Computed values

crystal  space group  method  remark  E_form [eV/atom]
trigonal InGeTe3  P-31m, No. 162  rVV10  -  -0.16
tetragonal AgCu4Al2  I4/mmm, No. 139  r2SCAN+D3(BJ)-ATM  doubtful: it includes the strain energy of another functional's geometry  -0.14
hexagonal TiIrP  P-62m, No. 189  r2SCAN meta-GGA  -  -1.08
monoclinic RbKSe5  Cm, No. 8  PET-OMat-S (machine-learned potential)  -  -0.60